formula  space group  case  method  remark  result  experiment
NaLiCO3 (sodium lithium carbonate)  #12  -  DFT (r2SCAN)  doubtful  harmonic average of the effective mass of holes over crystal directions 2.540 m₀  -
schafarzikite-type zinc antimonite  -  Al_Zn center, 1 in 4  hybrid DFT (HSE06)  doubtful  total spin magnetic moment of the cell 0.000 μ_B; maximum site-projected spin moment 0.000 μ_B  -
ordered Ga0.6Al0.4As  #8  Si_Ga center (site 1 of 3), 1 in 9  MS2  -  calculated widest band gap in the vicinity of the Fermi level 0.971 eV; calculated energy gap between occupied and unoccupied states 0.000 eV  Ga0.6Al0.4As (alloy, F-43m): band gap 1.92 eV (film, 296 K, band-edge photoluminescence peak energy, composition by AES)
ordered Mg0.75Cd0.25I2  -  atomically thin sheet  PBE+D4  doubtful: it includes the strain energy of another functional's geometry  E_mix (reference: CdI2 and MgI2 sheets of the same type) 3.347 meV atom⁻¹  -